Computed values

r2SCAN gives the rhombohedral ordered Sn0.25Ge0.75(11-20) surface (space group R3m) (6.3 Å film, hydrogen-capped) a slab thickness between the outermost non-H nuclei of 4.285 Å and a shortest distance between non-H atoms of 2.442 Å.
r2SCAN gives the orthorhombic ordered Si0.5Ge0.25Sn0.25(1 1 0) surface (space group Fmm2) (13.0 Å film, hydrogen-capped) a slab thickness between the outermost non-H nuclei of 12.30 Å and a shortest distance between non-H atoms of 2.344 Å.
r2SCAN gives the hexagonal ordered Sn0.5Ge0.5(0001) surface (space group P63/mmc) (14.1 Å film, hydrogen-capped) a slab thickness between the outermost non-H nuclei of 11.22 Å and a shortest distance between non-H atoms of 2.450 Å.
r2SCAN predicts that the cubic ordered Si0.5Sn0.5(0 0 1) surface (space group I213) (10.7 Å film, hydrogen-capped) has a slab thickness between the outermost non-H nuclei of 8.909 Å and a shortest distance between non-H atoms of 2.380 Å.
HSE06 predicts that the orthorhombic ordered Si0.5Ge0.5(1 1 0) surface (space group Fmmm) (12.7 Å film, hydrogen-capped) has a slab thickness between the outermost non-H nuclei of 12.06 Å and a shortest distance between non-H atoms of 2.338 Å.
r2SCAN predicts that the (100) surface of SnGe2 (space group C2/m) (12.6 Å film, hydrogen-capped) has a slab thickness between the outermost non-H nuclei of 10.37 Å and a shortest distance between non-H atoms of 2.441 Å.
HSE06 gives the tetragonal ordered Ge0.75Si0.25(1 1 0) surface (space group I-42d) (11.9 Å film, hydrogen-capped) a slab thickness between the outermost non-H nuclei of 9.917 Å and a shortest distance between non-H atoms of 2.386 Å.
r2SCAN gives the monoclinic ordered Ge0.8Si0.2(1 0 0) surface (space group C2/m) (5.7 Å film, hydrogen-capped) a slab thickness between the outermost non-H nuclei of 4.572 Å and a shortest distance between non-H atoms of 2.345 Å.
HSE06 predicts that the tetragonal ordered Ge0.25Si0.75(1 0 0) surface (space group P-4m2) (5.8 Å film, hydrogen-capped) has a slab thickness between the outermost non-H nuclei of 3.875 Å and a shortest distance between non-H atoms of 2.346 Å.
HSE06 gives the monoclinic Si(0 1 0) surface (space group P21/m) (3.8 Å film, hydrogen-capped) a slab thickness between the outermost non-H nuclei of 2.032 Å and a shortest distance between non-H atoms of 2.315 Å.
r2SCAN predicts that the (010) surface of Sn3Ge2Si (space group Cm) (4.3 Å film, hydrogen-capped) has a slab thickness between the outermost non-H nuclei of 2.651 Å and a shortest distance between non-H atoms of 2.386 Å.
r2SCAN gives the orthorhombic ordered Sn0.25Si0.25Ge0.5(1 1 0) surface (space group Imm2) (11.8 Å film, hydrogen-capped) a slab thickness between the outermost non-H nuclei of 11.37 Å and a shortest distance between non-H atoms of 2.372 Å.